Relaxed structures from a DFT study of interstitial Li at the C core of the basal 90° Shockley partial in SiC (P63mc)

They can include metastable forms and reference structures, such as a clean host or a free molecule. Learned potentials proposed many of the starting structures, and made any amorphous part.

The defect in the dipole's cell (C448LiSi448, charge +1), relaxed in r2SCAN:
897
Lattice="19.5304 -20.1947 -1.4829 17.7455 20.1947 1.5496 0 0 12.3107" pbc="T T T"
C 7.007 -2.961 -0.055
Si 5.307 -2.255 -0.06
C 19.093 -17.972 -0.019
Si 20.887 -17.345 -0.011
C 20.975 -15.451 0.006
C 15.683 -15.427 -0.01
Si 17.456 -14.805 -0.001
Si 22.764 -14.823 0.017
C 17.496 -12.912 0.017
C 22.81 -12.919 0.034
Si 15.733 -12.282 0.015
Si 21.036 -12.286 0.028
C 10.426 -10.413 0.024
C 15.736 -10.404 0.03
C 21.051 -10.392 0.041
Si 13.964 -9.789 0.031
Si 19.272 -9.764 0.039
C 8.65 -7.94 0.012
C 13.948 -7.912 0.048
Si 10.421 -7.346 0.034
C 31.812 -5.317 0.03
Si 6.936 -4.837 -0.017
Si 28.179 -4.574 0.035
C 33.733 -2.813 0.001
C 28.169 -2.601 0
Si 31.964 -2.15 -0.019
Si 26.378 -12.305 0.058
C 26.395 -10.391 0.057
Si 24.615 -9.743 0.052
C 19.254 -7.868 0.052
C 24.616 -7.828 0.062
C 29.972 -7.824 0.053
Si 15.704 -7.274 0.052
Si 21.025 -7.233 0.059
Si 26.399 -7.175 0.066
C 10.413 -5.487 0.055
C 15.657 -5.391 0.069
C 20.974 -5.341 0.076
C 26.384 -5.255 0.077
Si 12.144 -4.82 0.062
Si 17.401 -4.737 0.071
Si 22.742 -4.693 0.086
C 12.088 -2.914 0.075
C 17.282 -2.841 0.086
C 22.625 -2.799 0.113
Si 15.484 -2.238 0.081
Si 20.8 -2.189 0.102
Si 26.227 -2.074 0.126
C 15.17 -0.353 0.053
C 20.577 -0.304 0.119
Si 18.772 0.319 0.099
Si 10.31 -2.375 0.158
Si 24.048 0.371 0.183
C 25.84 -0.219 0.293
C 9.726 -0.552 0.513
C 8.205 -0.558 1.195
C 29.617 -0.195 1.302
Si 4.681 0.3 1.443
Si 31.406 0.385 1.428
Si 18.234 -17.334 1.52
C 18.321 -15.443 1.537
Si 14.827 -14.78 1.532
Si 20.101 -14.812 1.546
Si 7.768 -7.342 1.546
C 7.781 -5.482 1.535
C 4.426 -2.877 1.486
C 30.997 -2.759 1.533
Si 7.863 -2.394 1.489
Si 2.698 -2.214 1.481
Si 34.665 -2.187 1.535
Si 29.207 -2.05 1.5
C 2.882 -0.317 1.458
C 34.871 -0.293 1.499
Si 36.671 0.332 1.518
C 4.899 2.192 1.478
C 31.58 2.274 1.501
Si 6.727 2.792 1.502
Si 33.353 2.879 1.518
Si 28.161 3.022 1.524
C 6.797 4.693 1.527
C 28.173 4.87 1.54
Si 29.943 5.45 1.54
Si 10.426 10.442 1.547
C 15.799 12.308 1.534
C 21.101 12.288 1.542
Si 17.583 12.932 1.533
Si 22.873 12.895 1.545
Si 12.241 12.976 1.531
C 17.643 14.824 1.516
C 22.911 14.774 1.528
Si 14.098 15.485 1.509
Si 19.433 15.453 1.516
C 19.549 17.351 1.492
Si 17.803 17.995 1.486
C 23.643 -15.464 1.558
C 14.852 -12.897 1.551
C 20.147 -12.914 1.563
C 25.48 -12.937 1.592
Si 13.087 -12.275 1.551
Si 18.379 -12.287 1.559
Si 23.704 -12.289 1.579
C 13.085 -10.409 1.565
C 18.388 -10.398 1.573
C 23.723 -10.386 1.587
Si 11.311 -9.804 1.564
Si 16.614 -9.773 1.572
Si 21.94 -9.754 1.584
Si 27.288 -9.742 1.598
C 11.302 -7.939 1.573
C 16.594 -7.884 1.587
C 21.93 -7.851 1.596
C 27.295 -7.816 1.602
Si 13.057 -7.302 1.582
Si 18.357 -7.249 1.592
Si 23.708 -7.208 1.603
Si 29.079 -7.168 1.591
C 13.022 -5.424 1.599
C 18.302 -5.36 1.607
C 23.669 -5.31 1.619
C 29.092 -5.235 1.577
Si 9.544 -4.906 1.604
Si 14.758 -4.762 1.605
Si 20.06 -4.716 1.616
Si 30.923 -4.659 1.566
Si 25.448 -4.644 1.626
C 14.651 -2.866 1.621
C 19.937 -2.822 1.634
Si 12.864 -2.269 1.635
Si 18.129 -2.207 1.624
C 17.894 -0.321 1.621
Si 16.061 0.296 1.608
C 15.922 2.19 1.612
C 21.247 2.23 1.628
C 26.425 2.392 1.633
Si 12.274 2.766 1.639
Si 17.694 2.831 1.613
Si 22.985 2.88 1.634
C 12.223 4.668 1.595
C 17.606 4.72 1.597
C 22.917 4.764 1.604
Si 8.602 5.307 1.584
Si 14.011 5.329 1.593
Si 19.374 5.364 1.598
Si 24.66 5.435 1.593
C 8.626 7.23 1.565
C 13.985 7.235 1.573
C 19.334 7.257 1.579
C 24.64 7.306 1.577
C 29.95 7.319 1.559
Si 12.199 7.868 1.57
Si 17.555 7.878 1.574
Si 22.867 7.899 1.578
Si 28.176 7.923 1.563
C 12.203 9.778 1.552
C 17.548 9.769 1.557
C 22.856 9.773 1.565
Si 15.774 10.407 1.551
Si 21.088 10.401 1.559
Si 26.397 10.387 1.568
C 9.553 -3.071 1.669
C 25.354 -2.744 1.661
Si 23.492 -2.155 1.656
C 12.517 -0.385 1.669
C 23.221 -0.277 1.706
Si 21.423 0.339 1.659
C 10.476 2.102 1.658
Si 10.65 0.204 1.879
Si 26.622 0.547 1.875
Si 7.454 0.21 2.824
Si 28.828 0.549 2.805
C 5.591 -0.356 2.93
C 7.004 -2.98 3.038
Si 5.322 -2.253 3.014
C 32.231 -0.264 2.982
Si 2.044 0.323 3
Si 34.028 0.347 3.031
C 7.661 2.112 3.014
C 2.221 2.215 3.012
C 29.002 2.395 3.042
Si 4.029 2.835 3.018
Si 30.761 2.942 3.047
C 16.892 17.362 3.03
C 19.09 -17.97 3.059
Si 20.883 -17.342 3.067
C 15.683 -15.427 3.068
C 20.973 -15.449 3.084
Si 17.455 -14.804 3.077
Si 22.762 -14.82 3.095
C 17.495 -12.911 3.095
C 22.808 -12.917 3.112
Si 15.732 -12.281 3.092
Si 21.035 -12.285 3.106
Si 26.382 -12.307 3.134
C 10.427 -10.411 3.101
C 15.734 -10.402 3.107
C 21.051 -10.391 3.118
C 26.397 -10.392 3.135
Si 13.962 -9.785 3.105
Si 19.272 -9.764 3.115
Si 24.617 -9.744 3.13
C 8.648 -7.944 3.09
C 13.944 -7.905 3.117
C 19.255 -7.868 3.128
C 24.616 -7.829 3.14
C 29.972 -7.823 3.131
Si 10.421 -7.354 3.115
Si 15.701 -7.268 3.124
Si 21.026 -7.233 3.136
Si 26.399 -7.175 3.143
C 10.415 -5.503 3.138
C 15.652 -5.383 3.139
C 31.812 -5.317 3.108
Si 6.933 -4.851 3.067
Si 12.144 -4.824 3.144
Si 17.4 -4.735 3.146
Si 28.18 -4.574 3.113
C 33.732 -2.813 3.079
C 28.169 -2.601 3.077
Si 31.964 -2.15 3.059
C 34.197 2.237 3.056
C 9.515 4.631 3.131
C 14.928 4.705 3.133
C 20.271 4.738 3.14
C 25.541 4.835 3.133
C 30.806 4.815 3.074
Si 5.912 5.345 3.062
Si 11.31 5.299 3.132
Si 16.706 5.352 3.133
Si 22.028 5.385 3.139
Si 27.296 5.468 3.09
C 11.304 7.22 3.109
C 16.667 7.249 3.116
C 21.993 7.271 3.12
C 27.291 7.33 3.1
Si 9.524 7.872 3.102
Si 14.882 7.872 3.11
Si 20.217 7.885 3.116
Si 25.517 7.917 3.112
C 9.534 9.791 3.088
C 14.879 9.77 3.093
C 20.206 9.769 3.1
C 25.51 9.78 3.108
Si 13.103 10.418 3.088
Si 18.437 10.404 3.093
Si 23.737 10.392 3.102
C 13.125 12.328 3.072
C 18.456 12.299 3.076
C 23.74 12.267 3.088
Si 14.919 12.944 3.07
Si 20.233 12.92 3.077
C 14.975 14.84 3.052
C 20.287 14.808 3.06
Si 22.066 15.422 3.063
Si 16.777 15.465 3.051
C 20.974 -5.341 3.15
C 26.385 -5.255 3.155
Si 22.743 -4.693 3.162
C 12.086 -2.935 3.174
C 17.283 -2.84 3.16
C 22.626 -2.799 3.188
Si 10.321 -2.404 3.236
Si 15.488 -2.229 3.158
Si 20.801 -2.188 3.173
Si 26.227 -2.074 3.203
C 15.241 -0.342 3.165
C 20.575 -0.304 3.185
Si 13.413 0.272 3.184
Si 18.769 0.32 3.16
C 13.232 2.165 3.166
C 18.601 2.213 3.153
C 23.863 2.262 3.18
Si 9.521 2.7 3.163
Si 15.013 2.814 3.152
Si 20.355 2.852 3.16
Si 25.566 2.973 3.169
Si 24.048 0.372 3.26
C 25.841 -0.219 3.37
C 9.888 -0.569 3.549
C 8.306 -0.55 4.246
C 29.616 -0.195 4.38
C 2.923 -0.316 4.525
Si 4.75 0.296 4.495
Si 31.405 0.385 4.506
C 4.925 2.188 4.546
C 17.988 19.89 4.546
Si 18.233 -17.333 4.597
C 23.645 -15.466 4.629
C 18.32 -15.442 4.614
Si 14.827 -14.78 4.609
Si 20.1 -14.811 4.623
C 14.853 -12.898 4.628
C 20.146 -12.913 4.641
Si 13.087 -12.276 4.627
Si 18.379 -12.286 4.637
C 13.085 -10.409 4.64
Si 11.312 -9.806 4.643
Si 16.614 -9.773 4.647
Si 7.768 -7.345 4.626
C 7.784 -5.487 4.617
Si 30.923 -4.659 4.644
C 4.439 -2.871 4.565
C 30.996 -2.759 4.611
Si 7.894 -2.386 4.556
Si 2.71 -2.212 4.558
Si 34.664 -2.186 4.614
Si 29.206 -2.05 4.578
C 34.869 -0.293 4.578
Si 36.668 0.333 4.598
C 31.579 2.273 4.579
Si 6.764 2.774 4.558
Si 33.352 2.88 4.596
Si 28.161 3.022 4.601
C 6.81 4.682 4.597
C 28.173 4.87 4.618
Si 29.943 5.449 4.617
C 8.631 7.221 4.641
C 29.949 7.319 4.636
Si 12.201 7.867 4.645
Si 28.177 7.923 4.64
C 12.204 9.778 4.629
C 17.549 9.771 4.635
C 22.855 9.771 4.643
Si 10.428 10.443 4.624
Si 15.775 10.408 4.629
Si 21.088 10.399 4.637
Si 26.396 10.385 4.646
C 15.799 12.309 4.612
C 21.099 12.286 4.62
Si 17.583 12.931 4.612
Si 22.871 12.89 4.624
Si 12.241 12.976 4.608
C 17.643 14.824 4.595
C 22.908 14.766 4.608
Si 14.097 15.485 4.587
Si 19.433 15.452 4.596
C 19.549 17.349 4.575
Si 17.803 17.994 4.568
C 25.481 -12.939 4.665
Si 23.705 -12.29 4.655
C 18.388 -10.398 4.65
C 23.723 -10.386 4.665
Si 21.94 -9.754 4.661
Si 27.289 -9.742 4.675
C 11.303 -7.941 4.655
C 16.595 -7.884 4.659
C 21.93 -7.851 4.673
C 27.295 -7.816 4.679
Si 13.06 -7.308 4.658
Si 18.358 -7.25 4.667
Si 23.708 -7.208 4.68
Si 29.079 -7.168 4.668
C 13.03 -5.434 4.674
C 18.306 -5.362 4.68
C 23.669 -5.31 4.696
C 29.092 -5.235 4.655
Si 9.548 -4.918 4.683
Si 14.765 -4.766 4.681
Si 20.064 -4.718 4.691
Si 25.448 -4.644 4.703
C 14.668 -2.87 4.699
C 19.947 -2.824 4.708
C 25.353 -2.745 4.738
Si 12.888 -2.273 4.713
Si 18.145 -2.208 4.695
Si 23.492 -2.156 4.732
C 17.939 -0.321 4.697
Si 16.137 0.304 4.685
Si 21.421 0.339 4.733
C 10.511 2.083 4.743
C 15.941 2.198 4.688
C 21.245 2.23 4.705
C 26.425 2.392 4.711
Si 12.305 2.77 4.705
Si 17.704 2.837 4.689
Si 22.984 2.879 4.712
C 12.233 4.67 4.674
C 17.612 4.725 4.675
C 22.917 4.764 4.682
Si 8.616 5.29 4.653
Si 14.019 5.332 4.669
Si 19.378 5.367 4.675
Si 24.66 5.435 4.67
C 13.988 7.238 4.651
C 19.337 7.259 4.658
C 24.64 7.306 4.655
Si 17.557 7.881 4.652
Si 22.867 7.899 4.656
C 9.566 -3.087 4.752
C 12.6 -0.385 4.761
C 23.219 -0.278 4.781
Si 10.732 0.188 4.962
Si 26.62 0.546 4.953
Si 7.508 0.212 5.908
Si 28.827 0.549 5.883
C 5.633 -0.353 6.005
C 19.092 -17.97 6.134
Si 20.887 -17.343 6.14
C 15.683 -15.427 6.146
Si 6.946 -4.838 6.147
C 7.036 -2.959 6.12
Si 5.344 -2.248 6.092
Si 31.963 -2.15 6.137
C 32.23 -0.264 6.059
Si 2.061 0.323 6.065
Si 34.026 0.348 6.109
C 7.685 2.11 6.091
C 2.227 2.215 6.083
C 34.196 2.238 6.134
C 29.002 2.395 6.119
Si 4.037 2.833 6.083
Si 30.761 2.942 6.125
Si 5.915 5.343 6.13
Si 14.919 12.944 6.148
C 14.974 14.84 6.13
C 20.291 14.81 6.139
Si 22.072 15.426 6.141
Si 16.776 15.464 6.13
C 16.89 17.362 6.109
C 20.975 -15.45 6.159
Si 17.456 -14.804 6.155
Si 22.764 -14.822 6.169
C 17.496 -12.912 6.172
C 22.809 -12.919 6.189
Si 15.734 -12.283 6.17
Si 21.036 -12.286 6.183
Si 26.38 -12.305 6.208
C 10.427 -10.413 6.179
C 15.737 -10.405 6.183
C 21.051 -10.392 6.196
C 26.396 -10.391 6.211
Si 13.965 -9.791 6.181
Si 19.272 -9.765 6.193
Si 24.616 -9.744 6.207
C 8.65 -7.942 6.171
C 13.951 -7.916 6.19
C 19.254 -7.868 6.205
C 24.616 -7.828 6.218
C 29.972 -7.824 6.209
Si 10.423 -7.354 6.197
Si 15.706 -7.275 6.198
Si 21.026 -7.233 6.213
Si 26.399 -7.174 6.221
C 10.42 -5.499 6.224
C 15.664 -5.392 6.21
C 20.975 -5.342 6.228
C 26.384 -5.255 6.232
C 31.811 -5.317 6.186
Si 12.157 -4.841 6.217
Si 17.41 -4.74 6.22
Si 22.743 -4.693 6.24
Si 28.179 -4.574 6.191
C 12.111 -2.954 6.245
C 17.308 -2.846 6.233
C 33.731 -2.813 6.157
C 28.168 -2.601 6.155
Si 15.525 -2.234 6.225
C 15.325 -0.343 6.226
Si 13.528 0.268 6.221
Si 18.789 0.32 6.241
C 13.265 2.163 6.239
C 18.603 2.213 6.235
Si 9.548 2.682 6.24
Si 15.035 2.821 6.228
Si 20.356 2.852 6.24
Si 25.565 2.973 6.247
C 9.527 4.62 6.212
C 14.937 4.71 6.212
C 20.272 4.739 6.219
C 25.54 4.835 6.21
C 30.806 4.815 6.152
Si 11.315 5.301 6.203
Si 16.712 5.356 6.21
Si 22.028 5.385 6.217
Si 27.296 5.468 6.167
C 11.306 7.22 6.186
C 16.669 7.252 6.193
C 21.993 7.271 6.199
C 27.291 7.33 6.177
Si 9.526 7.874 6.175
Si 14.884 7.874 6.187
Si 20.218 7.886 6.195
Si 25.517 7.917 6.19
C 9.535 9.792 6.163
C 14.88 9.772 6.171
C 20.206 9.77 6.179
C 25.51 9.78 6.187
Si 13.103 10.418 6.165
Si 18.437 10.405 6.172
Si 23.737 10.391 6.181
C 13.125 12.328 6.15
C 18.458 12.3 6.154
C 23.741 12.265 6.167
Si 20.235 12.92 6.155
C 22.628 -2.8 6.266
Si 10.348 -2.43 6.311
Si 20.806 -2.19 6.251
Si 26.226 -2.074 6.281
C 20.587 -0.306 6.267
Si 24.045 0.371 6.337
C 23.861 2.262 6.258
C 25.838 -0.219 6.448
C 9.942 -0.598 6.649
C 8.364 -0.533 7.36
C 29.616 -0.195 7.458
C 4.443 -2.866 7.636
Si 2.713 -2.211 7.63
C 2.926 -0.314 7.595
Si 4.753 0.299 7.561
Si 31.405 0.385 7.584
C 4.923 2.191 7.613
Si 6.752 2.782 7.62
C 19.552 17.351 7.649
Si 17.806 17.995 7.643
C 17.998 19.891 7.617
Si 18.235 -17.334 7.674
C 23.646 -15.467 7.706
C 18.322 -15.443 7.692
Si 14.827 -14.78 7.687
Si 20.102 -14.812 7.7
C 14.853 -12.898 7.706
C 20.148 -12.914 7.718
C 25.482 -12.939 7.742
Si 13.088 -12.276 7.706
Si 18.38 -12.287 7.715
Si 23.705 -12.29 7.732
C 13.087 -10.41 7.719
C 18.389 -10.399 7.728
C 23.723 -10.387 7.742
Si 11.313 -9.81 7.72
Si 16.615 -9.775 7.726
Si 21.94 -9.755 7.739
C 11.306 -7.947 7.733
C 16.595 -7.887 7.738
Si 7.773 -7.333 7.706
Si 13.068 -7.326 7.73
Si 18.359 -7.252 7.745
Si 29.078 -7.168 7.746
C 7.796 -5.466 7.7
C 13.049 -5.463 7.739
C 29.092 -5.235 7.732
Si 30.923 -4.659 7.721
C 30.996 -2.759 7.688
Si 7.927 -2.366 7.651
Si 34.664 -2.186 7.69
Si 29.206 -2.05 7.656
C 12.772 -0.422 7.744
C 34.871 -0.293 7.653
Si 36.671 0.333 7.67
C 31.579 2.274 7.657
Si 33.352 2.88 7.674
Si 28.16 3.022 7.679
C 6.808 4.687 7.666
C 12.238 4.675 7.75
C 28.173 4.87 7.695
Si 8.61 5.306 7.715
Si 14.024 5.337 7.745
Si 24.66 5.435 7.748
Si 29.943 5.45 7.695
C 8.628 7.229 7.712
C 13.989 7.239 7.729
C 19.336 7.259 7.736
C 24.64 7.306 7.733
C 29.95 7.319 7.714
Si 12.201 7.868 7.722
Si 17.557 7.881 7.731
Si 22.867 7.899 7.735
Si 28.177 7.922 7.717
C 12.204 9.778 7.707
C 17.549 9.771 7.714
C 22.856 9.773 7.722
Si 10.427 10.443 7.701
Si 15.775 10.408 7.707
Si 21.089 10.401 7.715
Si 26.397 10.386 7.725
C 15.799 12.309 7.69
C 21.103 12.289 7.698
Si 17.584 12.932 7.69
Si 22.875 12.896 7.701
Si 12.241 12.976 7.686
C 17.645 14.824 7.672
C 22.918 14.775 7.686
Si 14.097 15.485 7.665
Si 19.435 15.453 7.672
Si 27.287 -9.742 7.753
C 21.929 -7.851 7.751
C 27.295 -7.816 7.757
Si 23.707 -7.208 7.758
C 18.308 -5.365 7.759
C 23.668 -5.31 7.775
Si 9.566 -4.898 7.777
Si 14.783 -4.786 7.753
Si 20.066 -4.72 7.77
Si 25.447 -4.644 7.781
C 14.715 -2.894 7.763
C 19.952 -2.826 7.788
C 25.353 -2.745 7.817
Si 12.951 -2.325 7.767
Si 18.154 -2.212 7.775
Si 23.491 -2.156 7.812
C 17.956 -0.324 7.781
Si 16.166 0.3 7.763
Si 21.421 0.338 7.817
C 10.553 2.043 7.849
C 15.937 2.193 7.777
C 21.245 2.229 7.785
C 26.424 2.392 7.788
Si 12.333 2.788 7.762
Si 17.705 2.837 7.773
Si 22.984 2.879 7.79
C 17.611 4.724 7.755
C 22.917 4.763 7.76
Si 19.378 5.367 7.755
C 9.61 -3.048 7.865
C 23.219 -0.278 7.863
Si 10.985 0.082 7.941
Si 26.62 0.546 8.03
Si 7.484 0.241 9.019
Si 28.827 0.549 8.961
C 5.613 -0.345 9.078
C 32.231 -0.264 9.136
Si 2.054 0.323 9.134
C 19.093 -17.971 9.211
Si 20.888 -17.345 9.217
C 20.976 -15.451 9.237
C 15.683 -15.427 9.224
Si 17.457 -14.805 9.232
Si 22.765 -14.823 9.247
Si 15.734 -12.283 9.248
C 8.65 -7.943 9.247
Si 6.949 -4.817 9.227
C 7.035 -2.925 9.197
C 33.732 -2.813 9.234
C 28.168 -2.601 9.233
Si 5.335 -2.238 9.164
Si 31.964 -2.15 9.214
Si 34.028 0.348 9.185
C 7.65 2.138 9.155
C 2.227 2.215 9.157
C 34.197 2.237 9.211
C 29.002 2.395 9.197
Si 4.036 2.832 9.158
Si 30.761 2.942 9.202
C 30.806 4.816 9.229
Si 5.915 5.342 9.206
Si 27.296 5.468 9.245
C 9.534 9.792 9.241
C 14.879 9.771 9.249
Si 13.103 10.418 9.243
C 13.125 12.328 9.228
C 18.459 12.301 9.232
C 23.746 12.273 9.245
Si 14.919 12.945 9.225
Si 20.236 12.923 9.233
C 14.974 14.84 9.207
C 20.294 14.812 9.215
Si 22.075 15.431 9.216
Si 16.776 15.465 9.206
C 16.891 17.362 9.184
C 17.497 -12.912 9.25
C 22.81 -12.919 9.266
Si 21.037 -12.287 9.261
Si 26.379 -12.305 9.287
C 10.427 -10.413 9.257
C 15.737 -10.404 9.262
C 21.051 -10.392 9.274
C 26.395 -10.392 9.289
Si 13.965 -9.79 9.263
Si 19.272 -9.765 9.271
Si 24.615 -9.744 9.285
C 13.948 -7.913 9.277
C 19.254 -7.869 9.284
C 24.615 -7.829 9.295
C 29.971 -7.824 9.286
Si 10.424 -7.36 9.274
Si 15.707 -7.279 9.28
Si 21.025 -7.233 9.292
Si 26.398 -7.174 9.298
C 10.429 -5.509 9.301
C 15.665 -5.399 9.294
C 20.974 -5.342 9.308
C 26.384 -5.255 9.31
C 31.811 -5.317 9.263
Si 12.182 -4.891 9.284
Si 17.413 -4.745 9.301
Si 22.743 -4.693 9.319
Si 28.179 -4.574 9.269
C 12.19 -3.054 9.292
C 17.313 -2.852 9.315
C 22.627 -2.799 9.346
Si 15.534 -2.256 9.309
Si 20.803 -2.19 9.334
C 15.352 -0.362 9.309
Si 13.586 0.213 9.269
Si 18.781 0.318 9.333
C 13.236 2.145 9.344
C 18.603 2.211 9.316
C 23.862 2.262 9.336
Si 9.469 2.747 9.289
Si 15.024 2.814 9.319
Si 20.357 2.851 9.32
Si 25.565 2.973 9.325
C 9.51 4.651 9.267
C 14.926 4.702 9.292
C 20.271 4.738 9.298
C 25.541 4.835 9.288
Si 11.306 5.306 9.274
Si 16.708 5.352 9.29
Si 22.028 5.385 9.296
C 11.305 7.221 9.263
C 16.666 7.249 9.271
C 21.993 7.271 9.277
C 27.291 7.33 9.255
Si 9.523 7.873 9.252
Si 14.882 7.874 9.266
Si 20.218 7.887 9.273
Si 25.517 7.917 9.268
C 20.207 9.771 9.257
C 25.511 9.779 9.264
Si 18.438 10.405 9.25
Si 23.74 10.395 9.259
Si 10.499 -2.42 9.418
Si 26.226 -2.074 9.359
C 20.581 -0.306 9.352
Si 24.046 0.371 9.417
C 25.839 -0.219 9.526
Li 11.442 1.289 9.649
C 10.985 -0.587 9.875
C 29.617 -0.195 10.536
C 12.533 -0.52 10.63
C 8.101 -0.412 10.613
Si 4.714 0.299 10.639
C 4.433 -2.866 10.708
Si 7.898 -2.314 10.733
Si 2.703 -2.212 10.705
Si 29.207 -2.05 10.733
C 2.902 -0.316 10.667
C 34.872 -0.293 10.73
Si 36.672 0.332 10.747
Si 31.406 0.385 10.661
C 4.912 2.188 10.696
C 31.58 2.274 10.734
Si 6.738 2.786 10.716
C 6.803 4.688 10.749
C 17.644 14.825 10.749
Si 14.097 15.485 10.742
Si 19.434 15.454 10.748
C 19.551 17.351 10.722
Si 17.805 17.995 10.717
C 17.994 19.891 10.69
Si 18.236 -17.335 10.752
C 23.645 -15.467 10.786
C 18.322 -15.444 10.77
Si 14.827 -14.78 10.765
Si 20.103 -14.813 10.778
C 14.853 -12.898 10.784
C 20.148 -12.915 10.796
C 25.481 -12.938 10.822
Si 13.088 -12.276 10.784
Si 18.38 -12.287 10.793
Si 23.705 -12.29 10.81
C 13.087 -10.41 10.799
C 18.389 -10.399 10.807
C 23.722 -10.387 10.82
Si 11.312 -9.809 10.799
Si 16.615 -9.775 10.806
Si 21.94 -9.754 10.817
Si 27.287 -9.741 10.831
C 11.305 -7.946 10.812
C 16.594 -7.886 10.82
C 21.929 -7.851 10.829
C 27.295 -7.816 10.835
Si 7.773 -7.334 10.779
Si 13.064 -7.319 10.823
Si 18.357 -7.252 10.826
Si 23.707 -7.208 10.836
Si 29.078 -7.168 10.824
C 7.792 -5.47 10.769
C 13.039 -5.449 10.843
C 18.305 -5.363 10.842
C 29.092 -5.235 10.81
Si 9.552 -4.884 10.829
Si 14.779 -4.791 10.836
Si 30.923 -4.659 10.799
C 14.704 -2.904 10.847
C 30.996 -2.759 10.766
Si 12.936 -2.36 10.823
Si 34.665 -2.186 10.767
Si 33.353 2.88 10.751
Si 28.161 3.022 10.757
C 12.21 4.683 10.835
C 17.608 4.721 10.832
C 22.917 4.764 10.838
C 28.173 4.87 10.773
Si 8.605 5.305 10.804
Si 14.016 5.334 10.827
Si 19.376 5.365 10.832
Si 24.66 5.435 10.826
Si 29.943 5.45 10.773
C 8.628 7.228 10.792
C 13.984 7.236 10.807
C 19.335 7.258 10.813
C 24.64 7.306 10.81
C 29.95 7.319 10.792
Si 12.197 7.868 10.801
Si 17.555 7.878 10.809
Si 22.867 7.9 10.812
Si 28.177 7.922 10.795
C 12.203 9.777 10.785
C 17.548 9.769 10.791
C 22.857 9.774 10.799
Si 10.426 10.442 10.779
Si 15.775 10.407 10.785
Si 21.09 10.403 10.793
Si 26.396 10.386 10.802
C 15.799 12.309 10.767
C 21.105 12.292 10.775
Si 17.584 12.932 10.767
Si 22.878 12.902 10.779
Si 12.24 12.976 10.764
C 22.922 14.784 10.763
C 23.668 -5.31 10.853
Si 20.063 -4.719 10.85
Si 25.447 -4.644 10.859
C 9.579 -3.023 10.879
C 19.944 -2.825 10.87
C 25.353 -2.745 10.895
Si 18.141 -2.211 10.863
Si 23.491 -2.156 10.891
C 17.926 -0.324 10.874
C 23.219 -0.278 10.942
Si 16.119 0.295 10.868
Si 21.421 0.338 10.897
C 10.322 2.105 10.909
C 15.932 2.189 10.855
C 21.246 2.23 10.863
C 26.425 2.392 10.866
Si 12.299 2.823 10.935
Si 17.701 2.833 10.852
Si 22.985 2.879 10.868
Si 9.807 0.184 11.077
Si 26.621 0.547 11.108
Si 28.828 0.549 12.038
Si 7.255 0.234 12.148
C 5.482 -0.353 12.2
C 32.232 -0.264 12.214
Si 2.05 0.321 12.221
C 2.224 2.213 12.239
Si 4.031 2.832 12.245
Si 13.276 0.236 12.348
Si 34.029 0.347 12.263
C 7.6 2.126 12.277
C 34.198 2.237 12.289
C 29.002 2.395 12.275
Si 30.761 2.942 12.28
C 30.807 4.816 12.307
Si 5.913 5.345 12.291
Si 27.296 5.468 12.323
C 11.3 7.225 12.344
C 16.663 7.245 12.349
C 27.291 7.33 12.333
Si 9.52 7.875 12.334
Si 14.88 7.872 12.345
Si 20.217 7.886 12.349
Si 25.517 7.918 12.346
C 9.532 9.792 12.32
C 14.879 9.77 12.326
C 20.207 9.771 12.333
C 25.511 9.78 12.342
Si 13.102 10.418 12.321
Si 18.437 10.405 12.327
Si 23.739 10.395 12.336
C 13.125 12.328 12.305
C 18.458 12.3 12.309
C 23.745 12.273 12.322
Si 14.919 12.944 12.303
Si 20.235 12.922 12.31
C 14.974 14.84 12.285
C 20.29 14.812 12.292
Si 22.07 15.431 12.292
Si 16.776 15.465 12.283
C 16.891 17.362 12.261
C 13.207 2.143 12.406
C 18.602 2.211 12.392
C 23.863 2.262 12.413
Si 9.457 2.733 12.423
Si 15.007 2.798 12.388
Si 20.355 2.852 12.396
Si 25.566 2.973 12.402
C 9.496 4.65 12.37
C 14.918 4.694 12.367
C 20.271 4.738 12.375
C 25.541 4.835 12.366
Si 11.294 5.311 12.376
Si 16.701 5.346 12.367
Si 22.027 5.385 12.373
C 21.993 7.271 12.353
C 17.991 19.89 13.771
